First-principles data

r2SCAN gives Cu2ZnSiSeS3 in Cm, No. 8 (remark: signs depend on the cell's orientation) a piezoelectric polarisation per unit strain, e11 of 0.00 C/m², a piezoelectric polarisation per unit strain, e12 of -0.02 C/m², a piezoelectric polarisation per unit strain, e13 of -0.02 C/m², a piezoelectric polarisation per unit strain, e15 of 0.10 C/m², a piezoelectric polarisation per unit strain, e24 of -0.08 C/m² and a piezoelectric polarisation per unit strain, e26 of -0.01 C/m².
r2SCAN+rVV10 gives δ-GeS2 in I41/acd an rms vibrational amplitude of germanium along a single axis at T = 298 K of 0.110 Å and an rms vibrational amplitude of sulfur along a single axis at T = 298 K of 0.130 Å.
r2SCAN+rVV10 gives Cu2InAlTe4 in I-42m, No. 121 (temperature: 300 K) an upper cut-off frequency enclosing 50% of the integrated spectral thermal conductivity κ(ω) for 100 nm grains of 43 cm-1 and an upper cut-off frequency enclosing 90% of the integrated spectral thermal conductivity κ(ω) for 100 nm grains of 94 cm-1.
r2SCAN and r2SCAN+rVV10 gives Ge4SeS3 in Pm, No. 6 a largest electronic linear electro-optic coefficient r^el of 1.57 pm/V.
HSE06 + SOC predicts that n-type carriers in GeSeS in P21/c, No. 14 has a Seebeck coefficient α for a doping density of 1e+18/cm³ at room temperature of -498 μV/K, a Seebeck coefficient α for a doping density of 1e+19/cm³ at room temperature of -302 μV/K, a Seebeck coefficient α for a doping density of 1e+20/cm³ at room temperature of -128 μV/K and a Seebeck coefficient α for a doping density of 1e+21/cm³ at room temperature of -38 μV/K.
r2SCAN gives Ho(TeO3)Cl in Pnma, No. 62 (temperature: 300 K) a median group velocity of heat-carrying phonons along the direction of highest thermal conductivity of 2.0 km/s and a median τ of heat-carrying phonons along the κ_max direction of 4.9 ps.
r2SCAN predicts that thorium oxysulfide (ThOS) in P4/nmm, No. 129 has a closest Th–O contact distance of 2.40 Å and a closest Th–S contact distance of 2.98 Å.
PBEsol + SOC gives Nb2W3Mo2 in R-3m, No. 166 a plasma frequency along the a axis of 6.7 eV and a ħω_p,c of 6.3 eV.
r2SCAN+rVV10 predicts that potassium diselenide (K2Se2) in P-62m, No. 189 has a maximum phonon frequency of 272 cm-1, a phonon band center of 112 cm-1, a Debye characteristic temperature from the first moment of the phonon spectrum of 215 K, a width of the widest forbidden frequency range between phonon bands of 80 cm-1, a ZPE of 20.8 meV/atom and a c_v at 298 K of 0.410 J/g·K.
HSE06 + SOC predicts that AgAsSe2 in R-3m, No. 166 has an undoped conductivity σ divided by scattering time τ at room temperature of 0.0041 ×10¹⁸ per Ω m s, an undoped conductivity σ divided by scattering time τ at 600 K of 0.56 ×10¹⁸ per Ω m s and an undoped conductivity σ divided by scattering time τ at 900 K of 3.9 ×10¹⁸ per Ω m s.
r2SCAN+rVV10 predicts that InAl2Sb3 in Cc, No. 9 (temperature: 600 K) has an upper cut-off frequency enclosing 50% of the integrated spectral thermal conductivity κ(ω) for 100 nm grains of 47 cm-1 and an upper cut-off frequency enclosing 90% of the integrated spectral thermal conductivity κ(ω) for 100 nm grains of 109 cm-1.
r2SCAN+U gives BaNiCr2O8 in R-3 (at 300 K) a frequency at 50% cumulative lattice thermal conductivity of 52 cm-1 and a frequency at 90% cumulative lattice thermal conductivity of 184 cm-1.